DFT results

r²SCAN gives AlBNSb (Pmm2, no. 25) (remark: without LO-TO splitting) a highest phonon wavenumber at q = 0 (without LO–TO splitting) of 845 cm^-1.
MACE-MPA-0 (machine-learned potential) predicts that LuTaO$_4$ (I$\bar{4}$m2, no. 119) (remark: without LO-TO splitting) has a highest phonon wavenumber at q = 0 (without LO–TO splitting) of 670 cm^-1.
HSE06 gives Sc$_2$GeO$_5$ (Cmc2$_1$, no. 36) (remark: without LO-TO splitting) a highest phonon wavenumber at q = 0 (without LO–TO splitting) of 926 cm^-1.
HSE06 predicts that GeS2 (P3121) (remark: without LO-TO splitting) has a highest phonon wavenumber at q = 0 (without LO–TO splitting) of 420 cm^-1.